interfacial nitrogen impurity on germanium lattice sites, NiGe(010) on Ge(001) (sheet concentration of 1.55×10¹⁴ atoms/cm²) was studied in r2SCAN (remark: another sort of site lies lower; an idealized interface; this method failed its lab check), where its segregation energy (from the interior of Ge) equals -1.80 eV, its segregation energy (from the interior of NiGe) equals -1.85 eV and its partition energy (inside NiGe less inside Ge) equals 0.06 eV.

Ge (110) covered by Au was studied in r2SCAN, where its interface energy equals 0.59 J/m².

Si (001) covered by TaSi₂, with Mg segregated at the interface was studied in r²SCAN with HSE06 band edges (remark: this method failed its lab check), where its electron barrier equals 0.33 eV and its hole barrier equals 0.79 eV.

Within r2SCAN, CdZnTe₂ (001) covered by Ti₂Ga is found to have an interface energy of 0.28 J/m².

the Fm3̄m Fe₃Al (111)/P6₃/mmc SrIn₂P₂ (0001) interface was studied in r²SCAN+rVV10 with HSE06 band edges (remark: this method failed a lab check: a barrier's change between two metals on one substrate), where its electron barrier equals 0.61 eV and its hole barrier equals 0.39 eV.

AlGaSb₂ (001) covered by Nb₃Ga₂ was studied in r²SCAN with HSE06 band edges (remark: this method failed its lab check), where its electron barrier equals 0.65 eV and its hole barrier equals 0.20 eV.

P4₂/mnm TiO₂ (100) on Cmce LaOS (201) was studied in r²SCAN+rVV10 with HSE06 band edges, where its valence offset (film less substrate) equals -1.94 eV and its conduction offset (film less substrate) equals -1.07 eV.

NbNi3 on Ge(111) was studied in r2SCAN, where its interface energy equals 0.73 J/m².

Er3Si5 on Si(001), with segregated Au was studied in r2SCAN, where its interface energy equals 0.63 J/m².

Si (001) covered by Hf₂Si, with Pt segregated at the interface was studied in r2SCAN, where its interface energy equals 0.57 J/m².

Al0.875Ga0.125As0.25Sb0.75/GaSb on GaSb(001) was studied in HSE06+SOC, where its electron barrier from the first layer into the second equals -0.288 eV, its hole barrier from the first layer into the second equals -0.483 eV, its calculated first layer's gap equals 1.361 eV and its calculated second layer's gap equals 0.589 eV.

Within r2SCAN, the a-HfO₂/largely disordered AuTi interface, with 4.5 interfacial O atoms per nm² (remark: a learned potential made the glass; this method failed its lab check) is found to have an effective work function of 4.108 eV.

Within r²SCAN+rVV10 with HSE06 band edges, the TiN (001)/HfSiO₄ (100) interface is found to have an electron barrier of 1.69 eV.

a R3̄m Bi₂Te₂Se (0001)/Cmc2₁ Ag₅SbS₄ (110) stack was studied in r²SCAN+rVV10, where its work of separation equals 0.26 J/m², its shortest distance across equals 2.96 Å and its interface dipole equals -0.21 eV.

the a-ZrO₂/crystalline Nb₃Zr interface, with 2 interfacial O atoms per nm² was studied in r2SCAN (remark: a learned potential made the glass; this method failed its lab check), where its effective work function equals 3.740 eV.

C2/c LaNbO₄ (010) on R3̄m NaInSe₂ (011̄2) was studied in r²SCAN+rVV10 with HSE06 band edges, where its valence offset (film less substrate) equals -1.11 eV and its conduction offset (film less substrate) equals 2.37 eV.